With a calculation of effective masses (r2SCAN on HSE06's structure, without spin-orbit coupling), we obtain for Zn<sub>3</sub>MgO<sub>4</sub> (No. 8) a VB1–VB2 splitting at the VBM of 0.02 eV. Calculations on LiTCB (No. 215) with a calculation of effective masses (r2SCAN on HSE06's structure, without spin-orbit coupling) yield a VB1–VB2 splitting at the VBM of 0.00 eV.